DFT results

* tetragonal TiV3 (P4/nmm): MEAM (force field) wavenumber of the lowest-lying optical phonon at the Brillouin zone centre (negative if imaginary) 93.31 cm⁻¹
* trigonal TiNi2Si6 (P-3m1): PET-OMat-S (machine-learned potential) wavenumber of the lowest-lying optical phonon at the Brillouin zone centre (negative if imaginary) 106.0 cm⁻¹